1. a free-standing (101) film of 6 cation layers cut from polar orthorhombic (Pmn21) HfO2, indexed on a 3.4 × 5.1 × 3.8 Å cell, bare, faces named by its polarization as cut: r²SCAN+rVV10 (remark: this method missed its lab check; the film left that phase as it relaxed, and what it became depends on the search) change from the bulk in the spacing between cation layers 1 and 2 (counted from the polarization's positive face) 4.4 %, change from the bulk in the spacing between cation layers 2 and 3 (counted from the polarization's positive face) 4.2 %, change from the bulk in the spacing between cation layers 3 and 4 (counted from the polarization's positive face) 4.0 %, change from the bulk in the spacing between cation layers 4 and 5 (counted from the polarization's positive face) 4.2 %, change from the bulk in the spacing between cation layers 5 and 6 (counted from the polarization's positive face) 4.4 %
2. free-standing ZrO₂ slab (parent phase: polar orthorhombic Pca21, orientation: (111), cation layers: 3), polar c axis, OH⁻ groups added to the positive face and H⁺ ions to the negative face, 1 of each per 46 Å² surface cell: r²SCAN+rVV10 (remark: not checked against measurements) change from the bulk in the spacing between cation layers 1 and 2 (counted from the polarization's positive face) 0.5 %, change from the bulk in the spacing between cation layers 2 and 3 (counted from the polarization's positive face) -0.6 %